Simulation summary

We ran DFT-LDA on a neutral Ti vacancy (site 1 of 2) in Ti3W3C5 in Cm (33-atom cell, from the pure elements) (remark: doubtful: it includes the strain energy of another functional's geometry) and found that its E_form is 5.6 eV.

We ran DFT (PBEsol) on the Cu_i^0 defect in chalcopyrite copper thiogallate in I-42d (32 atoms per supercell, pure elements as reference) and found that its E_form is 2.4 eV.

When the v_Zn^0 defect (next to 4 S) in Cd2 S4 Se1 Zn3 in R3m (40 atoms per supercell, pure elements as reference) is calculated with PBE+D3 (remark: doubtful: it includes the strain energy of another functional's geometry), the E_form is 4.1 eV.

When the v_Te^0 defect (site 1 of 3) in Ga2 Se1 Te1 in Cm (36 atoms per supercell, pure elements as reference) is calculated with SevenNet-0 (machine-learned potential) (remark: doubtful: it includes the strain energy of another functional's geometry), the E_form is 1.4 eV.

We ran DFT (PBEsol) on a neutral Ga vacancy (4-fold site) in PtZnGa2Al2 in R3m (24-atom cell, from the pure elements) and found that its E_form is 1.2 eV.

When the v_Se^0 defect in Hg2 S1 Se1 in P3m1 (referenced to the elemental phases, 36 atoms per supercell, biaxial ε∥ = -0.75% in (0001)) is calculated with DFT (PBE), the E_form is 1.9 eV.

When a neutral Ge-on-Si antisite in Ge3Si in R-3m (under +1% of biaxial strain in the (0001) plane ({111} on the underlying cubic axes), 32-atom cell, Ge-rich) is calculated with DFT (PBE), the E_form is 0.0 eV.

When a neutral Cl vacancy in a sheet of LuInAsCl (36-atom cell, from the pure elements) is calculated with r2SCAN meta-GGA (remark: doubtful: it includes the strain energy of another functional's geometry), the E_form is 4.6 eV.

When the Pb_Se^0 defect in Mg1 Pb3 Se2 Te2 in R-3m (32 atoms per supercell, pure elements as reference) is calculated with SevenNet-0 (machine-learned potential), the E_form is 2.0 eV.

We ran SCC-DFTB (tight binding) on the v_Ag^0 defect (site 2 of 2) in Ag (metallic silver) in C2/m (27 atoms per supercell, pure elements as reference) and found that its E_form is 1.2 eV.

We ran DFT (PBE) on the Ti_Zr^0 defect in Al1 Ti2 Zr3 in R32 (24 atoms per supercell, pure elements as reference) (remark: doubtful: it includes the strain energy of another functional's geometry) and found that its E_form is -0.2 eV.

We ran SevenNet-l3i5 (machine-learned potential) on the v_Fe^0 defect in FePd (iron palladium) in R-3m (in the iron-rich limit, using a cell of 32 atoms) and found that its E_form is 0.9 eV.

We ran DFT (PBEsol) on a neutral H interstitial in CuPt-ordered InAlP2 in R3m (28-atom cell, from the pure elements) and found that its E_form is 1.7 eV.

We ran DFT (PBEsol) on a neutral Bi-on-Ba antisite (site 2 of 2) in Ba2BiSbO4Cl2 in Amm2 (30-atom cell, from the pure elements) and found that its E_form is 5.7 eV.

We ran PET-OMAD-S (machine-learned potential) on the v_Ti^0 defect in D022 titanium trialuminide in I4/mmm (in the aluminum-rich limit, using a cell of 36 atoms) and found that its E_form is 0.7 eV.

We ran DFT (PBE) on the Cu_i^0 defect in Ge1 Si5 in P-3m1 (in the germanium-rich limit, using a cell of 48 atoms) and found that its E_form is 1.6 eV.

When the Se_Sb^0 defect (next to 3 Se and 3 Te) in Bi1 Sb3 Se3 Te3 in P1 (30 atoms per supercell, pure elements as reference) is calculated with rev-vdW-DF2, the E_form is 1.2 eV.

We ran r2SCAN+D4 on the v_Se^0 defect (next to 4 Cd) in Cd2 S3 Se1 Zn2 in P3m1 (48 atoms per supercell, pure elements as reference) and found that its E_form is 2.1 eV.

We ran PET-OMat-S (machine-learned potential) on a neutral P vacancy (site 3 of 7) in GaAl6P7 in Cm (42-atom cell, from the pure elements) and found that its E_form is 3.7 eV.

We ran DFT (PBE) on the O_i^0 defect in Al8 Cu2 Rh1 Ti1 in P422 (24 atoms per supercell, pure elements as reference) (remark: doubtful: it includes the strain energy of another functional's geometry) and found that its E_form is -3.7 eV.

We ran r2SCAN meta-GGA on the S_Sb^0 defect in CoSbS (cobalt sulfoantimonide) in P213 (24 atoms per supercell, pure elements as reference) and found that its E_form is 0.5 eV.

We ran modified Tersoff (force field) on a neutral Si vacancy (site 2 of 2) in Si in Cmcm (under +1% of biaxial strain in the (11-20) plane, 32-atom cell, from the pure elements) and found that its E_form is 2.8 eV.

We ran DFT (PBEsol) on a neutral Ge vacancy (site 3 of 7) in PbGe7 in P3m1 (32-atom cell, Pb-rich) and found that its E_form is 0.2 eV.

When the Ge_In^0 defect in Ge2 In6 O9 Pt1 in Fm-3m (36 atoms per supercell, pure elements as reference) is calculated with DFT (PBE), the E_form is 1.3 eV.

We ran DFT (PBEsol) on a neutral Ti vacancy (site 2 of 2) in NbTi3O8 in Cmmm (24-atom cell, from the pure elements) and found that its E_form is 9.4 eV.

We ran vdW-DF2 on the v_Ga^0 defect in Ga1 Mg1 O4 Sc1 in Imma (28 atoms per supercell, pure elements as reference) (remark: doubtful: it includes the strain energy of another functional's geometry) and found that its E_form is 7.5 eV.

We ran DFT-LDA on a neutral Ga vacancy (site 3 of 3) in In3Ga5As8 in Amm2 (32-atom cell, from the pure elements) and found that its E_form is 3.2 eV.

When the Ti_i^0 defect in O8 Ti1 Zr3 in I-42m (24 atoms per supercell, pure elements as reference) is calculated with DFT (PBE) (remark: doubtful: it includes the strain energy of another functional's geometry), the E_form is 1.6 eV.

When the v_Nb^0 defect in Nb1 W2 in I4/mmm (in the tungsten-rich limit, using a cell of 27 atoms) is calculated with vdW-DF2 (remark: doubtful: it includes the strain energy of another functional's geometry), the E_form is 3.6 eV.

When the Y_Nb^0 defect (site 1 of 2) in La1 Nb2 O8 Y1 in C2 (24 atoms per supercell, pure elements as reference) is calculated with DFT (PBE) (remark: doubtful: it includes the strain energy of another functional's geometry), the E_form is 3.5 eV.

When a neutral Al vacancy in Ga3AlAs4 in P1 (under +1% of biaxial strain in the (001) plane ({311} on the underlying cubic axes), 32-atom cell, from the pure elements) is calculated with PET-OMat-S (machine-learned potential), the E_form is 3.4 eV.

When the F_i^0 defect in Ca3 F8 Pb1 in P4/mmm (24 atoms per supercell, pure elements as reference) is calculated with SevenNet-l3i5 (machine-learned potential), the E_form is -0.8 eV.